When AsTeY$_{2}$ (space group R$\bar{3}$m, no. 166) is calculated with r2SCAN, from the optical spectrum, the intraband plasma energy ħω_p is 4.00 eV.
We ran r2SCAN, from the optical spectrum on the zirconium sulfide Zr$_{21}$S$_{8}$ (space group I4/m, no. 87) and found that its intraband plasma energy ħω_p is 2.15 eV.
We ran r2SCAN, from the optical spectrum on the Sc-Pt-Al compound Sc$_{4}$Pt$_{3}$Al$_{16}$ (space group P4/mmm, no. 123) and found that its intraband plasma energy ħω_p is 3.14 eV.
When the Fe-Ga compound Fe$_{7}$Ga (space group P4/mmm, no. 123) is calculated with r2SCAN+rVV10, from the optical spectrum, the intraband plasma energy ħω_p is 5.34 eV.